Calculated properties

Calculations on ZrNb3CrN5 (R3m) with r²SCAN yield a lattice parameter a of 3.115 Å, a lattice parameter c of 38.03 Å, a density ρ of 7.669 g/cm^3 and a mean nearest-neighbour (NN) spacing of 2.173 Å.
With HSE06+D3(BJ), we obtain for C4H10N12O8 (C2/c) a computed lowest direct bandgap of 4.578 eV and an orientationally averaged effective hole mass (harmonic average) of 2.192 m0.
Calculations on Fe5Co6Pb (Immm) with r²SCAN yield a volume per atom of 12 Å^3/atom.
Calculations on Sn2PtS6 (C2/m) (-0.5% biaxial strain in the (001) plane) with rev-vdW-DF2 yield a volume per atom of 21 Å^3/atom.
With PBEsol, we obtain for K2NiF4-type La2NiO4 a magnetic moment of 0.0 μB/atom.
With HLE17, we obtain for Mg4Pd3In (P4/mmm) (+1.2% uniaxial strain along [001]) a DOS within ~0.2 eV of E_F of 0.305 states/eV per atom.
With PBEsol, we obtain for Zr3TiSe8 (Cmmm) a volume per atom of 25 Å^3/atom.
With PBEsol, we obtain for MoAu4 (C2/m) (+2% biaxial strain in the (010) plane) a magnetic moment of 0.0 μB/atom.